Computed values

Compound; Symmetry; System; Method; Total energy with respect to the R3m structure [meV/atom]
6H-SiC; P63mc; started as P63mc (form 1); PET-MAD-S 1.6 (machine-learned potential); -1.76